{"compound": "ruthenium (0001) (clean starting surface, added chlorine coverage 1.3 nm⁻²)", "system": "recoil ejection of RuCl from the surface, kick along the outward normal to the group fragment of 1 Ru and 1 Cl as a whole with ligands that it shared with its neighbours, which has 9 Ru-Ru and 2 Cl-Ru bonds to the surface and whose Ru lies 1.95 Å below the highest atom, 0.76 nm² cell at 0 K, one trajectory after a recoil of 8.844 eV", "method": "r²SCAN molecular dynamics", "magnetic moment within the fragment of 1 Ru and 1 Cl's atomic spheres (at 15.64 fs) [μB]": 0.00, "magnetic moment within the fragment of 1 Ru and 1 Cl's atomic spheres (at 32.31 fs) [μB]": 2.07, "magnetic moment within the fragment of 1 Ru and 1 Cl's atomic spheres (at 50.37 fs) [μB]": 2.56, "magnetic moment within the fragment of 1 Ru and 1 Cl's atomic spheres (at 71.49 fs) [μB]": 2.91, "magnetic moment within the fragment of 1 Ru and 1 Cl's atomic spheres (at 94.24 fs) [μB]": 3.18, "magnetic moment within the fragment of 1 Ru and 1 Cl's atomic spheres (at 124.44 fs) [μB]": 3.31}